DFT results

Within RPBE//rev-vdW-DF2, the reaction H2* → 2 H* on Rh(111) precovered with 1.9 hfac per nm² (1.57 nm² cell, hfac: hexafluoroacetylacetonate) is found to have an Ea from the adsorbed reactant of 0.05 eV, an activation energy of the reverse reaction from the separately adsorbed products of 0.57 eV and a transition-state energy relative to the gas-phase reactant of 0.02 eV. Within optB88-vdW on rev-vdW-DF2 geometries, an ordered monolayer of the thiol C4H10S (R-SH → RS* + H*, R = butyl, H* on a surface anion) on bare (010) facet of the β polymorph of Ga2O3 (4.37 molecules per nm², 3 per cell) (remark: this kind of calculation missed its lab check; such changes were mostly too negative) is found to have a vacuum level shift ΔE_vac on coating, excluding band bending of -1.48 eV. Within HSE06 hybrid DFT, nitrogen substituting for oxygen complexed with an interstitial hydrogen atom in zircon-type hafnium silicate (in its lowest form at each charge) (remark: not checked against measurements) is found to have a relaxation volume of the defect with charge 0 of 3.1 Å3, a dE_f/dε for biaxial strain in the (001) plane, tension positive, q = 0 of -62 meV/%, a strain sensitivity of the defect formation energy under [100] uniaxial tensile stress, signed minimum over orientations (q = 0) of -49 meV/% and a strain sensitivity of the defect formation energy under [100] uniaxial tensile stress, signed maximum over orientations (q = 0) of -10 meV/%. Within RPBE on rescaled r²SCAN geometries, F trapped at a vacancy of V in VN in P-6m2 (remark: not checked against measurements) is found to have a common logarithm of the vacancy content per matrix atom that puts half of the F in F–vacancy complexes at 100 °C of -33.0, a common logarithm of the vacancy content per matrix atom that puts half of the F in F–vacancy complexes at 400 °C of -18.7 and a common logarithm of the vacancy content per matrix atom that puts half of the F in F–vacancy complexes at 800 °C of -12.1.